{"formula": "hafnium iron silicide Hf₂Fe₃Si", "sg": "P6₃/mmc", "xc": "r²SCAN+rVV10", "B_0 [GPa]": 172}
{"formula": "sodium gold arsenide Na₃Au₃As₂", "sg": "R3̄m", "xc": "r²SCAN+rVV10", "B_0 [GPa]": 41}